Calculated properties

Crystal & Functional & Remark & Ru-P bond length in the transition state (breaking bond) [Å] & Transition-state imaginary-mode wavenumber with immobile slab atoms, sign dropped [cm⁻¹] & net Bader charge of the adsorbate at the transition state [e] & Change in forward activation energy on including zero-point energy [eV] \\
\hline
RuH(PF$_2$)$_2$(a) → RuH(PF$_2$)(a) + PF$_2$(a) on the ruthenium (0001) surface & rev-vdW-DF2 & an earlier saddle may be higher & 3.57 & 30 & -0.30 & 0.02 \\
RuH(PF$_3$)$_4$* → RuH(PF$_3$)$_3$* + PF$_3$* on Al-terminated RuAl(100) & rev-vdW-DF2 & - & 2.70 & 168 & -1.25 & 0.00 \\